formula & system & method & remark & oxygen-17 quadrupolar coupling C_Q [MHz] & electric-field-gradient (EFG) asymmetry η \\
\hline
am-InGaZnO4 & O atom (bonded to 1 In, 1 Ga and 2 Zn; 3.02 Å from the defect) at an O vacancy (charge 0; the missing O was bonded to 1 Ga and 3 Zn; nearest metals Ga at 1.5 Å, Zn at 1.5 Å, Zn at 2.6 Å, Zn at 2.7 Å and Ga at 3.6 Å) & r2SCAN & such values missed their lab check; a learned potential made the glass & 3.25 & 0.78 \\